DFT results

When Na substituting for Ir in Ca5Ir3O12 (P-62m) (1 in 6) is calculated with r2SCAN, the substitution energy is 1.69 eV. When Sc6FeSe2(10-10) (#189) (thickness t = 19.0 Å) is calculated with LDA, the calculated band gap Eg is 0.00 eV. When RhZn2Ga(0001) (#194) (thickness t = 15.8 Å) is calculated with r²SCAN+D3(BJ), the calculated band gap Eg is 0.00 eV. When a tellurium substitutional on sulfur (next to 2 Au) in LaAuS2 (#7) (1 out of 16) is calculated with r²SCAN+D4, the substitution energy is 1.01 eV. When a (110) film of Pd2AgGa (about 8 Å thick, with Cd for the outermost Ag) is calculated with HSE06, the DOS within ~0.2 eV of EF is 0.277 states/eV per atom. When a germanium substitutional on silicon (site 3 of 3) in Mn3Fe8Si5 (#221) (dopant: Ge, 20%) is calculated with optB86b-vdW, the DOS within ~0.4 eV of EF is 0.684 states/eV per atom, the spin polarization near the Fermi level is 77.67 %, the net μ_spin per cell is 8.999 Bohr magnetons and the highest spin moment of any atom is 2.565 Bohr magnetons. When InGaS2(100) (#11) (thickness t = 12.7 Å) is calculated with r²SCAN+D3(BJ)-ATM, the specific surface energy is 0.17 J/m^2. We ran HSE06 on PtAuAg2(010) (#12) (thickness t = 4.2 Å) (remark: doubtful) and found that its DOS within ~0.2 eV of EF is 0.296 states/eV per atom. We ran MACE-MPA-0 (machine-learned potential) on MoCoNiSi3 (#6) and found that its formation energy from the elements is -0.25 eV/atom. When a (11-20)-cut slab of InAu2SbBi2 (approximately 9 Å thick, indexed in the ordered unit cell, with Sn on the outermost In sites) is calculated with HSE06, the DOS within ~0.2 eV of EF is 0.371 states/eV per atom. When BaTaSe3(10-10) (#194) (thickness t = 12.3 Å) is calculated with PBEsol, the WF is 3.31 eV. When GaScInN3 (#9) is calculated with LDA (remark: doubtful: it includes the strain energy of another functional's geometry), the formation energy from the elements is -0.88 eV/atom. When a sulfur substitutional on chlorine in Fr2PtCl6 (#225) (1 out of 24) is calculated with PBEsol (remark: doubtful: the cell isn't fully relaxed), the substitution energy is 2.30 eV. When a neutral indium-on-rhodium antisite defect in YRhInGa4 (#123) (28-site supercell, all Δμ = 0 relative to the elemental phases) is calculated with PET-OMat-S (machine-learned potential), the E_f is 2.87 eV. When Pb4SnSSe4(11-20) (#160) (thickness t = 4.3 Å) is calculated with rev-vdW-DF2, the IP is 4.81 eV. When a titanium substitutional on ruthenium in RuH (#225) (1 out of 16) is calculated with HSE12, the DOS within ~0.4 eV of EF is 0.385 states/eV per atom.